Formula & Space group & Case & measured & Functional & Remark & Conduction-band effective mass [m₀] \\
\hline
ScIn2AlO6 & R3 & - & - & BLYP & - & 0.33 \\
SnPb2Se2Te & P-3m1 & - & - & DFT-PBE & doubtful: the gap is so narrow that the bands may be inverted & 0.11 \\
Sn$_3$GeSSe$_7$ & - & 2D sheet, +2% biaxial strain in its plane & - & PBE+D3(BJ) & doubtful & 0.35 \\
Li16Sb2N8O & R-3 & at 3 GPa & - & PBE+D3 & - & 0.46 \\
Sc2AlN3 & Immm & +1.5% biaxial strain in the (001) plane & - & DFT-r2SCAN & doubtful & 0.35 \\
6H-SiC & P63mc & - & electron mass = 0.69 m_e (6H) & DFT-PBEsol & - & 0.49 \\
cubic RbPbBr$_3$ & Pm$\bar{3}$m & at 4 GPa & - & DFT-PBE & - & 0.16 \\
4H-Si & P6$_3$/mmc & +1% biaxial strain in the (11-20) plane & unstrained Si (phase not stated): electron mass = 0.19 m_e (light electrons (smaller of two masses)) & rSCAN & - & 0.31 \\